Calculated properties

According to HSE06 on r2SCAN geometries, a Ga atom (with a share of the trapped electrons; neighbours O at 1.84, 1.89 and 1.92 Å; nearest metal In at 2.62 Å; 3.68 Å from the defect) at interstitial H (charge -1; as a hydroxyl; nearest metals Ga at 2.4 Å, Zn at 2.5 Å, In at 2.5 Å, Zn at 3.0 Å and In at 3.0 Å) in amorphous InGaZnO4 with a low mass density of 4.75 g cm⁻³ (remark: such values missed their lab check; a learned potential made the glass; it may ionize in a larger cell; metals trap two of the electrons, and in HSE06 such forms are almost never as stable as charge +1) has a quadrupole coupling C_Q of ⁷¹Ga of 18.4 MHz and a field-gradient asymmetry η of 0.52.